| formula | space group | method | states at the Fermi level per eV per atom of its element (Hf 5d) | states at the Fermi level per eV per atom of its element (Pt 5d) | states at the Fermi level per eV per atom of its element (Cu 3d) | states at the Fermi level per eV per atom of its element (In 5s) | states at the Fermi level per eV per atom of its element (In 5p) | states at the Fermi level per eV per atom of its element (Al 3p) |
|---|---|---|---|---|---|---|---|---|
| Hf2Pt2Cu2InAl | P-4m2 | DFT (r2SCAN) | 0.68 | 0.21 | 0.14 | 0.014 | 0.20 | 0.29 |